compound	symmetry	case	theory	distance from the Ta atom to its nearest neighbour, As (charge +2) [Å]	displacement of the Ta atom from the lattice site (charge +2) [Å]	distance from the Ta atom to its nearest neighbour, As (charge +1) [Å]	displacement of the Ta atom from the lattice site (charge +1) [Å]	distance from the Ta atom to its nearest neighbour, As (charge 0) [Å]	displacement of the Ta atom from the lattice site (charge 0) [Å]
InAl3As4	P-43m	Ta on In's site, an ordered alloy	DFT-HSE06	2.49	0.03	2.51	0.03	2.54	0.01